Calculated properties

Compound	Symmetry	Case	Functional	Remark	Result
Mo(C₂H₅)Cl₃* + H* → MoCl₃* + C₂H₆* on Mo(110)	-	-	harmonic transition-state theory on optB88-vdW//rev-vdW-DF2	the same calculation in rev-vdW-DF2 missed its lab check on barriers; further bonds break past the saddle	log10 of the backward rate constant in s⁻¹ (300 °C, per site at unit coverages) 11.1
amorphous InGaZnO4 (cooled at 3 K/ps)	-	H atom (neighbours Zn at 1.60 Å (which has 3 O), Ga at 1.97 Å (4 O), Zn at 2.24 Å (4 O); nearest O at 2.25 and 2.48 Å) at interstitial H (charge -1; as H on metal; nearest metals Zn at 1.6 Å, Ga at 2.0 Å, Zn at 2.2 Å, Zn at 2.8 Å and Ga at 2.9 Å)	HSE06 on r2SCAN geometries	such values missed their lab check, which had only other elements; a learned potential made the glass; usually not the lowest form at this charge	quadrupole coupling C_Q of ²H 0.074 MHz; field-gradient asymmetry η 0.19
single silicon vacancy near the boundary between SiO₂ and (001) Si₀.₇₅Ge₀.₂₅ epitaxially strained to Si	-	3.3 Å into the Si0.75Ge0.25 from interface 2, at a site bonded to 1 Ge + 3 Si, Fermi level at the VBM of Si0.75Ge0.25, against Si	HISS	one site in one model; the defect moves or rebonds away from this site; a lower state of another sort isn't counted; not converged with the cell's size; not checked against measurements	formation energy (charge +2) 3.69 eV
GaAs	F4̄3m	Mg substituting for Ga at the (111) coherent twin boundary, a rotation twin, charge -1, relative to its site in the bulk on the polar fault's lower-energy side	PBEsol on rescaled r2SCAN geometries (VASP)	not checked against measurements; uncertain by about 0.005 eV from the potential step across the fault	site energy (1.2 Å from the fault's middle towards the anion face, in hexagonal stacking) -0.022 eV; site energy (2.0 Å from the fault's middle towards the cation face, in cubic stacking) -0.013 eV